When In2Ni6SbSn (P-6m2) is calculated with r2SCAN, the unit cell dimension a is 4.152 angstrom and the lattice parameter c is 10.30 angstrom.
We ran PET-MAD-S 1.6 (machine-learned potential) on a neutral In vacancy (VIn) (site 2 of 4) in GaIn4P2Sb3 (P1) (pure-element reservoirs, 30-atom supercell) and found that its energy of formation is 3.33 eV.
When Al substituting for Si (site 3 of 6) in GeSi3C (R3m) (1 in 18) is calculated with HSE06, the energy of substitution is 1.30 eV.
We ran HSE06 on Au10Co2In3Sn (Cm) and found that its electronic density of states near the Fermi level (within about 0.4 eV) is 0.258 states/eV per atom, its spin polarisation of the electronic states near the Fermi level is -2.41 % and its largest single-site spin moment (m_max) is 2.007 μB.
We ran r2SCAN on the (100) surface plane of CoGe (cobalt monogermanide) (Pnma) (film thickness 10.7 Å) and found that its E_vac − E_F is 4.84 eV.
When C substituting for O in antiperovskite Ca3SnO (Pm-3m) (1 in 8) is calculated with HSE06 (remark: doubtful: the moment doesn't fit the electron count, so bands are partly filled on this k-mesh), the calculated largest gap near E_F is 0.260 eV, the calculated ε(lowest unoccupied) − ε(highest occupied) is 0.000 eV, the total magnetization of the cell is 1.25 μB and the largest single-site spin moment (m_max) is 0.309 μB.
When neutral antisite Sn on the Au sublattice (SnAu) in AuSnZr6 (Pm-3) (pure-element reservoirs, 32-atom supercell) is calculated with r2SCAN, the energy of formation is 0.01 eV.
We ran PET-MAD-S 1.6 (machine-learned potential) on BiIn6Sb2Se3 (C2/m) and found that its ΔH_f is -0.33 eV per atom.